First-principles data

We ran LAK with a full core hole on r2SCAN geometries on an O atom (neighbours Ga at 1.78 Å (which has 4 O), Ga at 1.79 Å (4 O); 3.26 Å from the defect) at an O vacancy (charge 0; the missing O was bonded to 1 In and 2 Ga; nearest metals Ga at 1.4 Å, In at 2.0 Å, Ga at 2.7 Å, Ga at 2.9 Å and Ga at 3.3 Å) in amorphous In-Ga mixed oxide with a molar In-to-Ga ratio of 1:5 (remark: such values missed their lab check; a learned potential made the glass) and found that its O K-edge XANES onset shift (same atom, with defect minus without) is -1.20 eV and its O K-edge XANES centroid shift (same atom, with defect minus without) is 0.02 eV.
We ran r2SCAN with a full core hole on an O atom (neighbours Zn at 1.95 Å (which has 3 O), Zn at 1.99 Å (4 O), Ga at 2.06 Å (5 O), Zn at 2.11 Å (5 O); 2.63 Å from the defect) at an O vacancy (charge +2; the missing O was bonded to 4 Zn; nearest metals Zn at 2.2 Å, Zn at 2.6 Å, Zn at 2.8 Å, Ga at 3.1 Å and Zn at 3.3 Å) in amorphous Ga-Zn oxide (Ga:Zn = 1:2) (remark: such values missed their lab check; a learned potential made the glass; includes a lasting rearrangement of the glass) and found that its O K-edge XANES onset shift (same atom, with defect minus without) is -0.28 eV and its O K-edge XANES centroid shift (same atom, with defect minus without) is -0.23 eV.
When an O atom (neighbours In at 2.15 Å (which has 6 O), In at 2.17 Å (5 O), In at 2.28 Å (6 O), In at 2.37 Å (5 O); 2.5 Å from the defect) at an O vacancy (charge +2; the missing O was bonded to 3 In; nearest metals In at 2.3 Å, In at 2.7 Å, In at 2.8 Å, Zn at 2.9 Å and Zn at 3.0 Å) in amorphous In-Zn mixed oxide with a molar In-to-Zn ratio of 2:1 is calculated with LAK with a full core hole on r2SCAN geometries (remark: such values missed their lab check; a learned potential made the glass; includes a lasting rearrangement of the glass), the O K-edge XANES onset shift (same atom, with defect minus without) is -0.67 eV and the O K-edge XANES centroid shift (same atom, with defect minus without) is -0.39 eV.
We ran r2SCAN with half a core hole on a hydroxyl's O at interstitial H (charge +1) in amorphous In-Ga mixed oxide with a molar In-to-Ga ratio of 1:1 (remark: such values missed their lab check; a learned potential made the glass; some sites include a lasting rearrangement of the glass) and found that its shift in the O K-edge onset energy relative to the same atom in the defect-free structure, highest value among 32 sites is 2.71 eV, its site-to-site variation in the shift of the oxygen K-edge onset (1σ, 32 sites) is 0.47 eV, its edge-onset shift of the O K-edge X-ray absorption, same atom with versus without the defect, mean over 5 sites bonded to 2 In is 2.18 eV, its O K-edge XANES onset energy shift with respect to the same atom in the defect-free host, averaged over the 9 sites where the absorber is bonded to 2 In and 1 Ga is 2.03 eV, its edge-onset shift of the O K-edge X-ray absorption, same atom with versus without the defect, mean over 5 sites bonded to 3 In is 2.17 eV and its O K-edge XANES onset energy shift with respect to the same atom in the defect-free host, averaged over the 9 sites where the absorber is bonded to 1 In and 1 Ga is 1.71 eV.
We ran r2SCAN with half a core hole on an O atom (neighbours Ga at 1.88 Å (which has 4 O), Zn at 1.93 Å (4 O), Zn at 2.08 Å (4 O), Zn at 2.11 Å (4 O); 2.5 Å from the defect) at an O vacancy (charge +2; the missing O was bonded to 1 In, 1 Ga and 2 Zn; nearest metals Zn at 2.1 Å, In at 2.2 Å, Zn at 2.3 Å, Ga at 2.6 Å and Ga at 3.6 Å) in amorphous phase of InGaZnO<sub>4</sub> (3 K/ps quench) (remark: such values missed their lab check; a learned potential made the glass; includes a lasting rearrangement of the glass) and found that its O K-edge XANES onset shift (same atom, with defect minus without) is -0.08 eV and its O K-edge XANES centroid shift (same atom, with defect minus without) is -0.04 eV.
We ran r2SCAN with half a core hole on an O atom (neighbours In at 2.01 Å (which has 4 O), Zn at 2.01 Å (4 O), Zn at 2.12 Å (4 O), Zn at 2.27 Å (4 O); 2.29 Å from the defect) at an O vacancy (charge 0; the missing O was bonded to 1 In and 3 Zn; nearest metals Zn at 1.7 Å, Zn at 1.9 Å, Zn at 2.0 Å, In at 2.6 Å and Zn at 3.1 Å) in amorphous In-Zn mixed oxide with a molar In-to-Zn ratio of 1:5 (remark: such values missed their lab check; a learned potential made the glass; it may ionize in a larger cell) and found that its O K-edge XANES onset shift (same atom, with defect minus without) is -0.72 eV and its O K-edge XANES centroid shift (same atom, with defect minus without) is -0.65 eV.